| Formula | Symmetry | Functional | Energy relative to the R-3m structure [meV/atom] |
|---|---|---|---|
| Na2 O1 | #186 | r2SCAN | 8.35 |